First-principles data

| Compound | Case | Method | Remark | Result |
|---|---|---|---|---|
| In-Ga-Zn oxide (amorphous, 2:1:3 metal atomic ratio) | O atom (bonded to 2 In and 2 Zn; 3.10 Å from the defect) at interstitial H (charge -1; as H on metal; nearest metals In at 1.7 Å, Ga at 2.6 Å, Zn at 2.7 Å, Ga at 2.8 Å and Zn at 3.1 Å) | r2SCAN meta-GGA | not checked against measurements; a learned potential made the glass; usually not the lowest form at this charge; includes a lasting rearrangement of the glass; without the cell's charged background, about 0.2 eV higher per unit of positive charge; with the core hole its sign may differ | initial-state contribution to the O 1s binding energy shift from the average over O atoms in the defect-free film -0.27 eV; defect-induced initial-state shift in the O 1s binding energy of the same atom 0.03 eV |
| amorphous In-Ga-Zn oxide (In:Ga:Zn = 2:1:1) | O atom (bonded to 1 In and 2 Ga; 3.41 Å from the defect) at an O vacancy holding two H (charge 0; as two H on metals; the missing O was bonded to 2 Ga and 1 Zn; nearest metals Ga at 1.9 Å, Zn at 1.9 Å, Ga at 2.2 Å, Ga at 2.8 Å and In at 3.6 Å) | r2SCAN meta-GGA | not checked against measurements; a learned potential made the glass; includes a lasting rearrangement of the glass; with the core hole its sign may differ | initial-state contribution to the O 1s binding energy shift from the average over O atoms in the defect-free film 0.19 eV; defect-induced initial-state shift in the O 1s binding energy of the same atom 0.39 eV |
| In-Ga-Zn oxide (amorphous, 3:1:2 metal atomic ratio) | O atom (neighbours Zn at 1.97 Å (which has 5 O), In at 2.10 Å (5 O), In at 2.18 Å (5 O), In at 2.27 Å (5 O); 2.55 Å from the defect) at an O vacancy holding one H (charge +1; as H on metal; the missing O was bonded to 4 In; nearest metals In at 2.1 Å, In at 2.3 Å, In at 2.3 Å, In at 2.5 Å and Ga at 3.5 Å) | r2SCAN meta-GGA | not checked against measurements; a learned potential made the glass; without the cell's charged background, about 0.2 eV higher per unit of positive charge; with the core hole its sign may differ | initial-state contribution to the O 1s binding energy shift from the average over O atoms in the defect-free film 0.25 eV; defect-induced initial-state shift in the O 1s binding energy of the same atom 0.49 eV |
| In-Ga-Zn oxide (amorphous, 4:1:1 metal atomic ratio) | O atom (bonded to 2 In and 1 Zn; 3.89 Å from the defect) at interstitial H (charge -1; as a hydroxyl; nearest metals In at 2.4 Å, Zn at 2.6 Å, In at 2.8 Å, In at 2.8 Å and In at 3.1 Å) | r2SCAN meta-GGA | not checked against measurements; a learned potential made the glass; metals trap two of the electrons, and in HSE06 such forms are almost never as stable as charge +1; includes a lasting rearrangement of the glass; without the cell's charged background, about 0.2 eV higher per unit of positive charge; with the core hole its sign may differ | initial-state contribution to the O 1s binding energy shift from the average over O atoms in the defect-free film -0.14 eV; defect-induced initial-state shift in the O 1s binding energy of the same atom 0.25 eV |
| amorphous In-Ga-Zn oxide (In:Ga:Zn = 4:2:3) | O atom (bonded to 1 In and 2 Zn; 3.52 Å from the defect) at an O vacancy holding one H (charge +1; as H on metal; the missing O was bonded to 3 In; nearest metals In at 2.0 Å, In at 2.2 Å, In at 2.2 Å, Ga at 3.0 Å and Zn at 3.1 Å) | r2SCAN meta-GGA | not checked against measurements; a learned potential made the glass; without the cell's charged background, about 0.2 eV higher per unit of positive charge; with the core hole its sign may differ | initial-state contribution to the O 1s binding energy shift from the average over O atoms in the defect-free film -0.11 eV; defect-induced initial-state shift in the O 1s binding energy of the same atom 0.08 eV |
| a-InGaZnO4 (cooling rate 270 K/ps) | O atom (bonded to 1 In and 3 Zn; 3.06 Å from the defect) at interstitial H (charge -1; as H on metal; nearest metals Zn at 1.6 Å, In at 1.9 Å, Zn at 2.9 Å, In at 3.1 Å and Ga at 3.2 Å) | r2SCAN meta-GGA | not checked against measurements; a learned potential made the glass; usually not the lowest form at this charge; without the cell's charged background, about 0.2 eV higher per unit of positive charge; with the core hole its sign may differ | initial-state contribution to the O 1s binding energy shift from the average over O atoms in the defect-free film -0.14 eV; defect-induced initial-state shift in the O 1s binding energy of the same atom -0.17 eV |
| amorphous Ga2O3 (a-Ga2O3) | O atom (bonded to 4 Ga; 3.24 Å from the defect) at an O vacancy (charge +2; the missing O was bonded to 3 Ga; nearest metals Ga at 2.4 Å, Ga at 2.5 Å, Ga at 2.6 Å, Ga at 3.5 Å and Ga at 3.5 Å) | r2SCAN meta-GGA | not checked against measurements; a learned potential made the glass; includes a lasting rearrangement of the glass; without the cell's charged background, about 0.2 eV higher per unit of positive charge; with the core hole its sign may differ | initial-state contribution to the O 1s binding energy shift from the average over O atoms in the defect-free film -0.05 eV; defect-induced initial-state shift in the O 1s binding energy of the same atom -0.14 eV |
| amorphous In-Ga-Zn oxide (In:Ga:Zn = 1:1:2) | O atom (bonded to 1 In and 3 Zn; 3.68 Å from the defect) at interstitial H (charge -1; as a hydroxyl; nearest metals Zn at 2.3 Å, In at 2.5 Å, In at 2.8 Å, Zn at 2.8 Å and Ga at 3.1 Å) | r2SCAN meta-GGA | not checked against measurements; a learned potential made the glass; it may ionize in a larger cell; metals trap two of the electrons, and in HSE06 such forms are almost never as stable as charge +1; includes a lasting rearrangement of the glass; without the cell's charged background, about 0.2 eV higher per unit of positive charge; with the core hole its sign may differ | initial-state contribution to the O 1s binding energy shift from the average over O atoms in the defect-free film 0.35 eV; defect-induced initial-state shift in the O 1s binding energy of the same atom 0.16 eV |
| amorphous In2O3 (a-In2O3) | O atom (bonded to 4 In; 3.25 Å from the defect) at an O vacancy (charge +2; the missing O was bonded to 3 In; nearest metals In at 2.5 Å, In at 2.7 Å, In at 2.8 Å, In at 2.9 Å and In at 3.6 Å) | r2SCAN meta-GGA | not checked against measurements; a learned potential made the glass; without the cell's charged background, about 0.2 eV higher per unit of positive charge; with the core hole its sign may differ | initial-state contribution to the O 1s binding energy shift from the average over O atoms in the defect-free film -0.21 eV; defect-induced initial-state shift in the O 1s binding energy of the same atom 0.03 eV |
| amorphous ternary oxide containing indium and gallium in a mole ratio of 3 to 1 | O atom (bonded to 2 In and 2 Ga; 3.43 Å from the defect) at interstitial H (charge -1; as a hydroxyl; nearest metals In at 2.6 Å, In at 2.7 Å, In at 2.8 Å, In at 2.9 Å and In at 3.1 Å) | r2SCAN meta-GGA | not checked against measurements; a learned potential made the glass; it may ionize in a larger cell; metals trap two of the electrons, and in HSE06 such forms are almost never as stable as charge +1; without the cell's charged background, about 0.2 eV higher per unit of positive charge; with the core hole its sign may differ | initial-state contribution to the O 1s binding energy shift from the average over O atoms in the defect-free film 0.38 eV; defect-induced initial-state shift in the O 1s binding energy of the same atom 0.16 eV |
| In-Ga-Zn oxide (amorphous, 1:2:1 metal atomic ratio) | O atom (bonded to 2 Ga and 2 Zn; to 2 Ga and 1 Zn without the defect; 2.99 Å from the defect) at an O vacancy (charge 0; the missing O was bonded to 3 Ga; nearest metals Ga at 1.6 Å, Ga at 1.8 Å, Ga at 2.4 Å, Zn at 2.7 Å and Ga at 3.5 Å) | r2SCAN meta-GGA | not checked against measurements; a learned potential made the glass; with the core hole its sign may differ | initial-state contribution to the O 1s binding energy shift from the average over O atoms in the defect-free film -0.11 eV; defect-induced initial-state shift in the O 1s binding energy of the same atom -0.23 eV |
| amorphous ternary oxide containing indium and zinc in a mole ratio of 1 to 1 | O atom (bonded to 4 In; 2.93 Å from the defect) at interstitial H (charge -1; as a hydroxyl; nearest metals In at 2.6 Å, In at 2.7 Å, In at 2.7 Å, Zn at 2.9 Å and Zn at 3.1 Å) | r2SCAN meta-GGA | not checked against measurements; a learned potential made the glass; metals trap two of the electrons, and in HSE06 such forms are almost never as stable as charge +1; includes a lasting rearrangement of the glass; without the cell's charged background, about 0.2 eV higher per unit of positive charge; with the core hole its sign may differ | initial-state contribution to the O 1s binding energy shift from the average over O atoms in the defect-free film -0.02 eV; defect-induced initial-state shift in the O 1s binding energy of the same atom -0.26 eV |
| In-Ga-Zn oxide (amorphous, 5:1:6 metal atomic ratio) | O atom (bonded to 2 In and 2 Zn; 2.84 Å from the defect) at interstitial H (charge -1; as H on metal; nearest metals Zn at 1.7 Å, In at 2.0 Å, In at 2.6 Å, Zn at 3.0 Å and Ga at 3.1 Å) | r2SCAN meta-GGA | not checked against measurements; a learned potential made the glass; usually not the lowest form at this charge; without the cell's charged background, about 0.2 eV higher per unit of positive charge; with the core hole its sign may differ | initial-state contribution to the O 1s binding energy shift from the average over O atoms in the defect-free film -0.07 eV; defect-induced initial-state shift in the O 1s binding energy of the same atom -0.13 eV |
| amorphous ternary oxide containing gallium and zinc in a mole ratio of 2 to 1 | O vacancy holding one H (charge +1) | r2SCAN meta-GGA | not checked against measurements; a learned potential made the glass; without the cell's charged background, about 0.2 eV higher per unit of positive charge; with the core hole its sign may differ; some sites include a lasting rearrangement of the glass | defect-induced change in the average initial-state 1s binding energy of the same oxygen atoms within 4 Å of the defect (mean across 6 sites) 0.05 eV; initial-state O 1s BE shift (avg. over O within 4 Å of the defect vs. same atoms without it, min. of 6 sites) -0.19 eV; highest of 6 per-site averages of the initial-state O 1s XPS binding energy shift for oxygen within 4 Å of the defect, with respect to the same atoms in its absence 0.22 eV |
| amorphous ternary oxide containing indium and gallium in a mole ratio of 1 to 5 | O atom (bonded to 3 Ga; 2.51 Å from the defect) at an O vacancy (charge +2; the missing O was bonded to 3 Ga; nearest metals Ga at 2.1 Å, Ga at 2.6 Å, Ga at 2.7 Å, Ga at 3.1 Å and Ga at 3.4 Å) | r2SCAN meta-GGA | not checked against measurements; a learned potential made the glass; includes a lasting rearrangement of the glass; without the cell's charged background, about 0.2 eV higher per unit of positive charge; with the core hole its sign may differ | initial-state contribution to the O 1s binding energy shift from the average over O atoms in the defect-free film 1.11 eV; defect-induced initial-state shift in the O 1s binding energy of the same atom 0.53 eV |
| In-Ga-Zn oxide (amorphous, 2:2:1 metal atomic ratio) | O atom (bonded to 4 In; 3.73 Å from the defect) at interstitial H (charge +1; as a hydroxyl; nearest metals Ga at 2.5 Å, Ga at 2.5 Å, In at 2.6 Å, Ga at 2.7 Å and In at 3.1 Å) | r2SCAN meta-GGA | not checked against measurements; a learned potential made the glass; without the cell's charged background, about 0.2 eV higher per unit of positive charge; with the core hole its sign may differ | initial-state contribution to the O 1s binding energy shift from the average over O atoms in the defect-free film 0.49 eV; defect-induced initial-state shift in the O 1s binding energy of the same atom 0.05 eV |
| amorphous In-Zn oxide (In:Zn = 1:2) | O atom (neighbours Zn at 1.91 Å (which has 4 O), Zn at 1.96 Å (4 O), Zn at 2.00 Å (4 O), In at 2.18 Å (5 O)), defect-free, quenched sample 1 | r2SCAN meta-GGA | not checked against measurements; a learned potential made the glass | initial-state contribution to the O 1s binding energy shift from the average over O atoms in the defect-free film -0.29 eV |
| amorphous In-Ga-Zn oxide (In:Ga:Zn = 1:1:4) | O atom (bonded to 1 Ga and 2 Zn; 3.02 Å from the defect) at an O vacancy (charge +2; the missing O was bonded to 2 Ga and 1 Zn; nearest metals Zn at 2.6 Å, Ga at 3.0 Å, Zn at 3.1 Å, Ga at 3.1 Å and In at 3.1 Å) | r2SCAN meta-GGA | not checked against measurements; a learned potential made the glass; includes a lasting rearrangement of the glass; without the cell's charged background, about 0.2 eV higher per unit of positive charge; with the core hole its sign may differ | initial-state contribution to the O 1s binding energy shift from the average over O atoms in the defect-free film 0.07 eV; defect-induced initial-state shift in the O 1s binding energy of the same atom 0.04 eV |
| In-Ga-Zn oxide (amorphous, 1:3:2 metal atomic ratio) | O atom (bonded to 1 Ga and 3 Zn; 3.02 Å from the defect) at an O vacancy (charge +2; the missing O was bonded to 1 In, 1 Ga and 2 Zn; nearest metals In at 2.4 Å, Zn at 2.5 Å, Zn at 2.8 Å, Ga at 3.0 Å and Ga at 3.3 Å) | r2SCAN meta-GGA | not checked against measurements; a learned potential made the glass; without the cell's charged background, about 0.2 eV higher per unit of positive charge; with the core hole its sign may differ | initial-state contribution to the O 1s binding energy shift from the average over O atoms in the defect-free film -0.38 eV; defect-induced initial-state shift in the O 1s binding energy of the same atom 0.35 eV |
| amorphous ternary oxide containing gallium and zinc in a mole ratio of 1 to 2 | O atom (bonded to 1 Ga and 2 Zn; to 2 Ga and 2 Zn without the defect; 2.70 Å from the defect) at an O vacancy holding two H (charge 0; as two H on metals; the missing O was bonded to 2 Ga and 1 Zn; nearest metals Ga at 1.8 Å, Zn at 2.0 Å, Zn at 2.5 Å, Zn at 2.6 Å and Zn at 3.5 Å) | r2SCAN meta-GGA | not checked against measurements; a learned potential made the glass; includes a lasting rearrangement of the glass; with the core hole its sign may differ | initial-state contribution to the O 1s binding energy shift from the average over O atoms in the defect-free film -0.56 eV; defect-induced initial-state shift in the O 1s binding energy of the same atom -0.57 eV |
| amorphous In-Ga-Zn oxide (In:Ga:Zn = 1:4:1) | O atom (bonded to 3 Ga; to 3 Ga and 1 Zn without the defect; 3.04 Å from the defect) at an O vacancy holding one H (charge +1; as H on metal; the missing O was bonded to 1 In and 2 Ga; nearest metals Ga at 1.9 Å, In at 2.5 Å, Ga at 2.9 Å, Ga at 2.9 Å and Ga at 3.3 Å) | r2SCAN meta-GGA | not checked against measurements; a learned potential made the glass; without the cell's charged background, about 0.2 eV higher per unit of positive charge; with the core hole its sign may differ | initial-state contribution to the O 1s binding energy shift from the average over O atoms in the defect-free film 0.42 eV; defect-induced initial-state shift in the O 1s binding energy of the same atom 0.01 eV |
| In-Ga-Zn oxide (amorphous, 2:1:2 metal atomic ratio) | O atom (bonded to 2 In and 1 Zn; 3.75 Å from the defect) at an O vacancy holding two H (charge +2; as one H on metal and a hydroxyl; the missing O was bonded to 2 In, 1 Ga and 1 Zn; nearest metals Zn at 1.9 Å, In at 2.2 Å, Ga at 2.4 Å, In at 2.6 Å and Zn at 3.2 Å) | r2SCAN meta-GGA | not checked against measurements; a learned potential made the glass; without the cell's charged background, about 0.2 eV higher per unit of positive charge; with the core hole its sign may differ | initial-state contribution to the O 1s binding energy shift from the average over O atoms in the defect-free film -0.61 eV; defect-induced initial-state shift in the O 1s binding energy of the same atom 0.29 eV |
| amorphous ternary oxide containing gallium and zinc in a mole ratio of 1 to 5 | O atom (bonded to 1 Ga and 2 Zn; 3.94 Å from the defect) at an O vacancy holding one H (charge +1; as H on metal; the missing O was bonded to 1 Ga and 2 Zn; nearest metals Ga at 1.9 Å, Zn at 2.0 Å, Zn at 2.6 Å, Zn at 2.8 Å and Zn at 2.9 Å) | r2SCAN meta-GGA | not checked against measurements; a learned potential made the glass; includes a lasting rearrangement of the glass; without the cell's charged background, about 0.2 eV higher per unit of positive charge; with the core hole its sign may differ | initial-state contribution to the O 1s binding energy shift from the average over O atoms in the defect-free film -0.47 eV; defect-induced initial-state shift in the O 1s binding energy of the same atom -0.01 eV |
| amorphous In-Zn oxide (In:Zn = 2:1) | O atom (bonded to 4 In; 3.91 Å from the defect) at an O vacancy (charge +2; the missing O was bonded to 3 In; nearest metals In at 2.2 Å, In at 2.2 Å, In at 2.8 Å, In at 3.3 Å and In at 3.6 Å) | r2SCAN meta-GGA | not checked against measurements; a learned potential made the glass; includes a lasting rearrangement of the glass; without the cell's charged background, about 0.2 eV higher per unit of positive charge; with the core hole its sign may differ | initial-state contribution to the O 1s binding energy shift from the average over O atoms in the defect-free film 0.30 eV; defect-induced initial-state shift in the O 1s binding energy of the same atom -0.19 eV |
| In-Ga-Zn oxide (amorphous, 3:1:1 metal atomic ratio) | O atom (bonded to 2 In, 1 Ga and 1 Zn; 3.24 Å from the defect) at an O vacancy holding two H (charge +2; as one H on metal and a hydroxyl; the missing O was bonded to 3 In; nearest metals In at 1.8 Å, In at 2.5 Å, In at 2.7 Å, Zn at 3.3 Å and In at 3.5 Å) | r2SCAN meta-GGA | not checked against measurements; a learned potential made the glass; without the cell's charged background, about 0.2 eV higher per unit of positive charge; with the core hole its sign may differ | initial-state contribution to the O 1s binding energy shift from the average over O atoms in the defect-free film 0.34 eV; defect-induced initial-state shift in the O 1s binding energy of the same atom 0.17 eV |
| amorphous ternary oxide containing indium and gallium in a mole ratio of 1 to 2 | O atom (bonded to 1 In and 2 Ga; 3.57 Å from the defect) at interstitial H (charge -1; as a hydroxyl; nearest metals Ga at 2.4 Å, In at 2.5 Å, In at 2.8 Å, Ga at 2.9 Å and Ga at 3.0 Å) | r2SCAN meta-GGA | not checked against measurements; a learned potential made the glass; it may ionize in a larger cell; metals trap two of the electrons, and in HSE06 such forms are almost never as stable as charge +1; without the cell's charged background, about 0.2 eV higher per unit of positive charge; with the core hole its sign may differ | initial-state contribution to the O 1s binding energy shift from the average over O atoms in the defect-free film -0.22 eV; defect-induced initial-state shift in the O 1s binding energy of the same atom -0.11 eV |